1. ZnMgSSe (#160), (10-10)-plane biaxial strain: -1%: GGA-PBEsol relative change in the (10-10) interplanar spacing 0.954 %
2. Ga<sub>4</sub>In<sub>3</sub>Sb<sub>3</sub>As<sub>4</sub> (#160), (10-10)-plane biaxial strain: -3%: r²SCAN relative change in the (10-10) interplanar spacing 2.225 %
3. Li<sub>4</sub>NCl (#166), (10-10)-plane biaxial strain: +3%: GGA-PBEsol relative change in the (10-10) interplanar spacing -1.102 %